First-principles data

Cd4SeTe3 (R3m), +1% biaxial strain in the (10-10) plane; DFT (PBEsol); energy relative to the unstrained cell 1.095 meV/atom; mean in-plane stress, positive in tension 0.629 GPa
yttrium niobate (No. 13), (010) in-plane biaxial strain of -1.5%; PET-OMat-S+D3(BJ) (machine-learned potential); energy relative to the unstrained cell 5.726 meV/atom; mean in-plane stress, positive in tension -5.049 GPa
Ba2YTaF12 (C222), -2% uniaxial strain along [010]; PET-OMat-S (machine-learned potential); energy relative to the unstrained cell 0.816 meV/atom; uniaxial stress, positive in tension -0.855 GPa
BiSbTe$_3$, 2D slab, in-plane strain: +3%, biaxial; DFT-LDA; energy relative to the unstrained cell 12.82 meV/atom; mean in-plane stress, positive in tension 2.062 N/m
hexagonal close-packed ruthenium, (0001) in-plane biaxial strain of +2.25%; GFN1-xTB (tight binding); energy relative to the unstrained cell 19.55 meV/atom; mean in-plane stress, positive in tension 8.840 GPa
Hf$_3$Co$_4$Ni$_2$Si$_6$ (No. 22), (001) plane strained biaxially by +1%, remaining dimensions unchanged; SevenNet-0 (machine-learned potential); energy relative to the unstrained cell 3.283 meV/atom; mean in-plane stress, positive in tension 3.815 GPa
Al$_3$PAs$_2$ (No. 156), (0001) in-plane biaxial strain of +0.5%; PBE+D3(BJ); energy relative to the unstrained cell 0.585 meV/atom; mean in-plane stress, positive in tension 0.848 GPa
ScInN$_2$ (No. 187), +3.6% [0001] uniaxial strain, lateral dimensions fixed; PET-OMat-S (machine-learned potential); energy relative to the unstrained cell 11.17 meV/atom; uniaxial stress, positive in tension 6.383 GPa
Co$_5$Cu (No. 187), (0001) in-plane biaxial strain of -3%; MEAM (force field); energy relative to the unstrained cell 24.52 meV/atom; mean in-plane stress, positive in tension -12.42 GPa
Al$_2$NP (No. 156), (0001) in-plane biaxial strain of -2%; PET-MAD-S 1.6 (machine-learned potential); energy relative to the unstrained cell 8.958 meV/atom; mean in-plane stress, positive in tension -4.931 GPa
pilsenite (Bi$_4$Te$_3$), (0001) in-plane biaxial strain of -1.5%; SevenNet-0+D3(BJ) (machine-learned potential); energy relative to the unstrained cell 1.804 meV/atom; mean in-plane stress, positive in tension -0.601 GPa
WMo (No. 65), +1% [001] uniaxial strain; DFT (PBEsol) (remark: doubtful); energy relative to the unstrained cell 1.425 meV/atom